Simulation summary

- 4H-CSi, substitutional sulfur impurity at the carbon site complexed with a substitutional magnesium impurity at the silicon site (S_C–Mg_Si), 4H polytype, charge +1, spin 1/2, on the quasi-cubic site of C and the quasi-cubic site of Si, about C1 symmetry, nucleus: C with 4 Si at 1.88 to 1.90 Å, 2.84 Å from the atom with the most spin: PBEsol on HSE06 geometries isotropic ¹³C hyperfine coupling a 7.42 MHz, axial ¹³C hyperfine coupling b (A∥ = a + 2b) 9.52 MHz, net spin on the atom (in its Voronoi cell) 0.085 electrons
- C (Fd-3m, no. 227), selenium substitutional (Se_C), charge +1, spin 1/2, about Cs symmetry, nucleus: C with 4 C at 1.52 to 1.57 Å, 2.45 Å from the atom with the most spin, mean of 2 alike: PBEsol on HSE06 geometries isotropic ¹³C hyperfine coupling a 49.1 MHz, axial ¹³C hyperfine coupling b (A∥ = a + 2b) 0.72 MHz, net spin on the atom (in its Voronoi cell) 0.024 electrons